First-principles data

formula	symmetry	system	theory	remark	result
splitting of adsorbed SiH3N(C(CH3)(NCH3))(CH3) into surface-bound SiH3 and N,N'-dimethylacetamidinate fragments on the NiSi2(111) face terminated by silicon	-	Me-amd: N,N'-dimethylacetamidinate	harmonic transition-state theory on optB88-vdW//rev-vdW-DF2	the same calculation in rev-vdW-DF2 missed its lab check on barriers; it probably has a faster way to split	base-10 logarithm of the forward reaction rate constant in s⁻¹ at 200 °C 8.1; base-10 logarithm of the forward reaction rate constant in s⁻¹ at 300 °C 8.8; base-10 logarithm of the forward reaction rate constant in s⁻¹ at 400 °C 9.3; log10 kb (s⁻¹ per site, unit coverages) at 300 °C 1.5; log10 of the reactive sticking probability at 300 °C -0.6
SiFN(CH3)2 adsorbed at the Ni-terminated (100) face of δ-Ni2Si, with axes b < a < c	-	-	RPBE//rev-vdW-DF2	the same calculation in rev-vdW-DF2 missed its lab check	formation energy referenced to gas-phase CH4, NH3, SiH4, HF and H2 0.13 eV
diamond cubic Si	Fd-3m	Au on Si's site next to interstitial C, charge -2, spin 1/2, about Cs symmetry, nucleus: Si with 1 C at 1.81 Å and 3 Si at 2.34 to 2.42 Å, 1.81 Å from the atom with the most spin	r²SCAN on HSE06 geometries	another electronic state than HSE06's	Voronoi atomic spin population ρ 0.001 electrons
polar orthorhombic (Pca21) Hf0.5Zr0.5O2 with Si on 9.38% of the cation sites	-	stress-free, one quasi-random Zr15Hf14Si3O64 cell, single domain, axis 1 the long one and 3 along the polarization as counted from fluorite	r²SCAN+rVV10	not checked against measurements	elastic stiffness constant C11 291 GPa; elastic stiffness constant C22 359 GPa; elastic stiffness constant C33 357 GPa; elastic stiffness constant C23 122 GPa; elastic stiffness constant C13 93 GPa; elastic stiffness constant C12 122 GPa
1-dimethylamino-2-propanol adsorbed on hydroxylated α-Al2O3(0001), with 15.3 bridging OH per nm²	-	coverage 0.73 per nm², intact	ωB97M-V//r²SCAN+rVV10	not checked against measurements	adsorption energy, defined as E(adsorbate/surface) − E(surface) − E(free adsorbate) -1.04 eV
COH* dissociation into CO* + H* on ScSi(010) (Sc/Si termination, c < a < b setting)	-	-	rev-vdW-DF2	this method missed its lab check; the program warned about an electronic state	activation energy from the adsorbed reactant 0.51 eV
wurtzite GaN	P63mc	lead substitutional on gallium, charge state +1, free-carrier scattering neglected, defect concentration 1 × 10²⁰ cm⁻³	r²SCAN + T-matrix and Boltzmann transport	this method missed its lab check on dopants that give free carriers; the defect's scattering is probably a little low	mode-averaged phonon-defect scattering rate at 1 THz with only the interatomic force constants (IFCs) perturbed 0.016 ns⁻¹; mode-averaged phonon-defect scattering rate at 1.5 THz with only the interatomic force constants (IFCs) perturbed 0.097 ns⁻¹; mode-averaged phonon-defect scattering rate at 2 THz with only the interatomic force constants (IFCs) perturbed 0.36 ns⁻¹; mode-averaged phonon-defect scattering rate at 3 THz with only the interatomic force constants (IFCs) perturbed 3.1 ns⁻¹; mode-averaged phonon-defect scattering rate at 4 THz with only the interatomic force constants (IFCs) perturbed 37 ns⁻¹; mode-averaged phonon-defect scattering rate at 6 THz with only the interatomic force constants (IFCs) perturbed 21 ns⁻¹
amorphous Al2O3 on amorphous InGaZnO4	-	O atom (bonded to 1 Ga at 1.87 Å, 2 Zn at 2.04 to 2.17 Å and 1 In at 2.17 Å; 3.5 Å from the defect's centre; 4.1 Å into the amorphous InGaZnO4 from the interface) at interstitial H (charge +1; 4.7 Å into the amorphous InGaZnO4 from the interface) in a stack	PBEsol ΔSCF on HSE06 geometries	atoms' shifts narrowly missed their lab check; one small model of the interface; includes a wider rearrangement of the stack	screening contribution to the O 1s binding-energy shift with respect to the average inside the a-InGaZnO4 without the defect 0.03 eV
methylated a-SiO2 (SiOCH model) with 2.8 Si-CH3 and 1.4 OH per nm²	-	bis(acetylacetonato)dicarbonylruthenium adsorbed, cell footprint 1.45 nm²	transition-state theory on HSE06-D3(BJ)//r²SCAN+rVV10	not checked against measurements; one patch of a glass that a learned potential made; the slab may have a lower form	Arrhenius Ea for molecular desorption at 250 °C 1.08 eV; log10 of the molecular desorption rate constant in s⁻¹ at 150 °C 6.9; log10 of the molecular desorption rate constant in s⁻¹ at 250 °C 9.4; log10 of the molecular desorption rate constant in s⁻¹ at 350 °C 11.0; log10 of the molecular desorption rate constant in s⁻¹ at 450 °C 12.2
O-vacancy defect in an a-Ga-Zn-O film composition of Ga:Zn = 1:5 (atomic)	-	150-atom model no. 5	HISS + transition-state theory with r²SCAN prefactors	a learned potential made the glass; not checked against measurements	effective activation energy of defect diffusion, charge state +2, 100 to 400 °C 1.48 eV; log₁₀(D₀ / cm² s⁻¹) for charge state +2, 100–400 °C -1.5
one Sc atom on free-standing graphene with a V1 defect (single C vacancy)	-	-	RPBE on r²SCAN+rVV10 geometries	the same calculation in r2SCAN+rVV10 missed its lab check	binding strength at the deepest site, measured from the isolated atom (positive if bound) 5.89 eV; ETS (through-sheet penetration, free atom = 0) -1.64 eV; energy of the most strongly bound site measured from the adatom state on the pristine sheet -5.03 eV; energy at the through-sheet saddle point with respect to an adatom on the defect-free sheet -0.78 eV
magnesium–potassium neutral-atom pair in isolation	-	lowest state found, head-on (180° c.m. scattering), c.m. energies	scalar-relativistic ωB97M-V	not checked against measurements	r_min at 1000 eV 0.4149 Å; r_min at 3000 eV 0.2514 Å
the reaction Rh(Me-amd)(CO)2* → Rh(Me-amd)(CO)* + CO* on Al/Rh-terminated RhAl(110)	-	Me-amd: N,N'-dimethylacetamidinate	harmonic transition-state theory on RPBE//rev-vdW-DF2	-	base-10 logarithm of the forward reaction rate constant in s⁻¹ at 200 °C 11.3; base-10 logarithm of the forward reaction rate constant in s⁻¹ at 300 °C 11.7; base-10 logarithm of the forward reaction rate constant in s⁻¹ at 400 °C 12.0; log10 kb (s⁻¹ per site, unit coverages) at 300 °C 5.6; log10 of the reactive sticking probability at 300 °C -0.3
a-InGaZnO (In:Ga:Zn = 5:1:6)	-	Zn atom (neighbours O at 1.92, 1.98, 1.98 and 2.00 Å; H at 1.70 Å; nearest metal Zn at 2.83 Å; 1.7 Å from the defect) at interstitial H (charge 0; as H on metal; nearest metals Zn at 1.7 Å, In at 2.3 Å, In at 2.5 Å, In at 3.1 Å and Zn at 3.2 Å)	r²SCAN	a learned potential made the glass; the structure isn't a minimum in HSE06; this form is never the stable one in HSE06	l = 0 component of the spin population in the atom's PAW augmentation sphere -0.013 electrons; p-electron spin moment of the atom within its PAW sphere -0.006 electrons; d contribution to the atomic spin moment inside the PAW sphere 0.101 electrons
interstitial Cl in amorphous In-Ga-Zn oxide (In:Ga:Zn = 2:1:2)	-	at a site where it rests at charge -1 as a chloride ion, with Cl bonded to Zn at 2.62 Å, In at 2.62 Å, Zn at 2.83 Å, Zn at 2.83 Å, Fermi level at the conduction band minimum, against ½Cl2	HSE	a learned potential made the glass; not checked against measurements; one site in one model	formation energy in charge state -1 -0.06 eV
glassy InGaZnO4	-	O atom (neighbours Ga at 1.80 Å (which has 4 O), Zn at 1.87 Å (4 O), In at 2.20 Å (6 O); 3.53 Å from the defect) at an O vacancy (charge 0; the missing O was bonded to 1 Ga and 2 Zn; nearest metals Zn at 1.8 Å, Zn at 2.4 Å, Ga at 3.5 Å, Zn at 3.6 Å and Zn at 3.6 Å)	LAK ΔSCF on r²SCAN geometries	not checked against measurements; a learned potential made the glass; it may ionize in a larger cell; includes a lasting rearrangement of the glass	core-electron binding energy shift ΔCEBE of O 1s from the O mean in the defect-free film -0.38 eV